Simulation summary

optB86b-vdW predicts that CTe2 (space group P42/mnm) has an average volume per atom of 34.8 Å^3/atom.